DFT results

According to HSE06, LaRhAs (lanthanum rhodium arsenide) (I4_1md, tetragonal) (-0.75% biaxial strain parallel to (001)) (remark: without LO-TO splitting) has a top optical phonon of 246 cm⁻¹.

According to rVV10, GaSc3Se3Te3 (Pm, monoclinic) has a volume of 28.4 Å³ per atom.